Computed values

Q: What does ωB97X-D3(BJ) give for gaseous CrCp⁻ (septet, anion of: (cyclopentadienyl)chromium)?
A: The Cr–C interatomic distance (central atom to ligand) is 2.498 Å.

Task: estimate the ωB97X-D3(BJ) result for gaseous CrMe⁻ (quintet, anion of: methylchromium).
Answer: chromium–carbon distance 2.110 Å